When an F atom (bonded to C; F-C 1.32 Å; one of 2 alike) of intact adsorbed hexafluoroacetylacetone (enol) on bare MgO(100) (coverage 0.71 per nm²) is calculated with HSE06 ΔSCF on r2SCAN+rVV10 geometries (remark: its lab check passed, but had no case like this; at best metastable, as a reacted form is lower; a bond of the surface opens), the F 1s core-level binding energy (CLBE, from the surface's pre-adsorption vacuum level, aligned to one measured peak) is 693.05 eV.

When an In atom (bonded to 6 O; 3.76 Å from the defect) at an O vacancy (charge 0; the missing O was bonded to 1 In and 3 Zn; nearest metals In at 1.8 Å, Zn at 1.9 Å, Zn at 2.1 Å, Zn at 2.7 Å and Zn at 3.7 Å) in amorphous oxide with a metal composition of In:Ga:Zn = 5:1:6 is calculated with r2SCAN (remark: not checked against measurements; a learned potential made the glass; with the core hole its sign may differ), the In 1s BE shift (initial state only) vs. mean In BE of the defect-free film is 0.07 eV and the In 1s BE shift (initial state only, same atom, defective minus pristine) is 0.05 eV.

We ran rev-vdW-DF2 on Bi_4/1T-SnS$_2$ (monolayer) (lowest form found, unreacted with the surface) (remark: the same calculation in r2SCAN+rVV10 missed its lab check) and found that its E$_b$/n relative to isolated gas-phase atoms (positive = bound) is 2.41 eV and its energy cost of dividing into two surface-bound clusters with 2 and 2 atoms is 2.07 eV.

We ran r2SCAN on GaAs (space group F-43m) doped with 6.9×10²⁰ cm⁻³ P occupying 3.12% of the As sublattice (periodic array of neutral dopants, at the undoped r2SCAN lattice, site symmetry -43m) (remark: not checked against measurements) and found that its average bond length around P is 2.391 Å, its P displacement from the substitutional site is 0.00 Å and its mean radius R$_1$ of the replaced atom's first coordination shell in the dopant-free host is 2.454 Å.

When polar orthorhombic (Pca21) HfO2 with Y on 6.25% of the cation sites and Ta on 6.25% of the cation sites (clamped to the polar phase's (001) plane at +2% biaxial strain, in its own lowest orientation, one quasi-random Hf28Y2Ta2O64 cell) is calculated with r2SCAN+rVV10, the volume per cation is 34.08 Å^3 and the in-plane film stress, averaged over the two in-plane directions (tensile > 0) is 6.4 GPa.

We ran BEEF-vdW on rescaled rev-vdW-DF2 geometries on the H_Al defect 2.1 Å beneath the Al/Ru-terminated (110) surface of RuAl (H sits at the side of the vacancy, whose formation is included) (remark: the same calculation in rev-vdW-DF2 missed its lab check on pure metals; metastable, as a structure with a displaced host atom lies over 1 eV lower) and found that its E$_{sub}$(H_Al), references ½ H$_2$ gas and solid Al is 3.81 eV and its solute segregation energy (zero at the corresponding site 4.2 Å deep, negative where this site is more stable) is -0.25 eV.

When an O atom (bonded to 4 Zn at 1.90 to 2.07 Å) in amorphous In-Zn oxide (In:Zn = 1:3) (defect-free, quenched sample 5) is calculated with HSE06 on r2SCAN geometries (remark: such values missed their lab check; a learned potential made the glass; the sign means little, as η is near 1), the ¹⁷O quadrupolar coupling constant C_Q is 2.07 MHz.

When the $\mathrm{Na_{i}}$ defect in alpha-quartz SiO$_2$ (P3$_2$21) (charge +1, C1 but nearly C2 symmetry, atom: the defect's Na, with 6 O as neighbours) is calculated with HSE06 at r2SCAN's lattice, the Einstein wavenumber ν̃_E in the stiffest direction with the remaining atoms held fixed is 394 1/cm.